Simulation summary

crystal & symmetry & case & functional & volume [Å³/atom] \\
\hline
GeSi$_3$O$_8$ & Cmmm & +1% (001) biaxial strain & MACE-MPA-0 (machine-learned potential) & 8.6 \\